- Si(111) with a full layer of Cl, one on each top Si atom, etch step (*Si)2SiCl2 + F2(g) → (*Si)SiCl2F + *SiF (F2 breaking the Si-Si back bond; once the site has reacted with 1 Cl2), 1.15 nm² surface cell: r²SCAN+rVV10 (remark: a structure isn't fully relaxed; an adsorbed atom starts beneath the surface; includes the strain of a crowded layer) zero-point energy correction to the activation barrier, relative to the adsorbed state -0.03 eV, zero-point correction to the apparent activation barrier, measured from the separated reactants -0.02 eV
- OH-terminated amorphous SiO2 (4.1 OH/nm²), reaction O-H* + SiMe3Cl → O-SiMe3* + HCl (first ligand exchange), 1.45 nm² surface cell: r²SCAN+rVV10 (remark: one patch of a glass that a learned potential made; the reference surface relaxed to a lower form) ΔZPE‡ (transition state minus adsorbed state) 0.02 eV, ΔZPE of the transition state relative to the separated reactants 0.04 eV, change in zero-point energy on adsorption, before reaction 0.02 eV, zero-point energy correction to the reaction energy from the separated reactants to the separated products -0.12 eV